Simulation summary

compound, space group, theory, density of states N(E) averaged over approximately EF ± 0.4 eV [states/eV per atom]
RuPbO3, P63mc, LAK, 0.571